Simulation summary

* gas-phase silylation Cu(dmap)2 + SiHCl3 → Cu(SiCl3)(dmap) + Hdmap, Hdmap: 1-dimethylamino-2-propanol, dmap: 1-dimethylamino-2-propoxide: ωB97X-D3(BJ) Cu-Si bond length in the first product (bond formed by the reaction) 2.30 Å, Cu–Si Mayer bond order in the first product (new bond) 0.92, q_Hirshfeld(Cu) in product 1 0.49 e, length of the newly formed H–O bond in the second product 0.97 Å, Mayer bond order of the new H-O bond in the second product 0.96